Calculated properties

Sn4Hg3PbSe2Te6 [Pm]
functional: PET-OMAD-S (machine-learned potential)
formation enthalpy: -0.2 eV per atom

LiICl2 [P63/mmc]
functional: SOGGA11
formation enthalpy: -0.6 eV per atom

MgHgSe2 [I-42d]
functional: SCAN
remark: doubtful: it includes the strain energy of another functional's geometry
formation enthalpy: -0.8 eV per atom

Ta3VC2P2 [P-3m1]
functional: DFT-HSE06
formation enthalpy: -0.9 eV per atom

CrPt12 [Im-3]
functional: optB86b-vdW
remark: not the ground state; doubtful: it includes the strain energy of another functional's geometry
formation enthalpy: 0.0 eV per atom

Ca3HfTiO7 [I4mm]
functional: WC
remark: doubtful: it includes the strain energy of another functional's geometry
formation enthalpy: -3.3 eV per atom

Ti3MoZn2 [Cmmm]
functional: DFT-r2SCAN
formation enthalpy: -0.2 eV per atom

LuTiTaO6 [P-31c]
functional: DFT-HSE06
formation enthalpy: -3.3 eV per atom